First-principles data

formula & symmetry & case & functional & remark & result \\
\hline
bixbyite In$_2$O$_3$ & - & $\mathrm{Sc_{In}}$, In site with C2 symmetry, charge state +2, free-carrier scattering neglected & r²SCAN + T-matrix and Boltzmann transport & this method missed its lab check on dopants that give free carriers; the defect's scattering is probably a little low & defect concentration for a 10% reduction in lattice thermal conductivity at 300 K 7.5e+19 per cm³ \\
ZnInGaO$_4$ & R3m & $\mathrm{B_{In}}$, charge state +3, 1 unpaired e⁻, B relaxed off-site, ordered model, free-carrier scattering excluded, averaged over directions & r²SCAN + T-matrix and Boltzmann transport & this method missed its lab check on dopants that give free carriers; the defect's scattering is probably a little low; leaves out scattering by the defect's spin or reorientation; the real, disordered material conducts heat much less well & defect concentration for a 10% reduction in lattice thermal conductivity at 300 K 1.2e+19 per cm³; defect concentration for a 50% reduction in lattice thermal conductivity at 300 K 1.9e+20 per cm³ \\
rock-salt MgO & - & $\mathrm{Pd_{Mg}}$, charge state 0, 2 unpaired spins & r²SCAN + T-matrix and Boltzmann transport & this method missed its lab check; leaves out scattering by the defect's spin or reorientation & defect concentration for a 10% reduction in lattice thermal conductivity at 300 K 2.7e+19 per cm³; defect concentration for a 50% reduction in lattice thermal conductivity at 300 K 4.7e+20 per cm³ \\
3C-SiC & F$\bar{4}$3m & $\mathrm{Cu_{C}}$, charge state +2, 1 unpaired electron, free-carrier scattering neglected & PBEsol (partly with r²SCAN force constants) + T-matrix and Boltzmann transport & the same calculation in r2SCAN missed its lab check on dopants that give free carriers; the defect's scattering is probably a little low; leaves out scattering by the defect's spin or reorientation; may not be converged in the phonon mesh; rough, as its electronic state depends on the k-points; sensitive to a small gap between the defect's levels & defect concentration for a 10% reduction in lattice thermal conductivity at 300 K 1.7e+18 per cm³; defect concentration for a 50% reduction in lattice thermal conductivity at 300 K 2.7e+19 per cm³ \\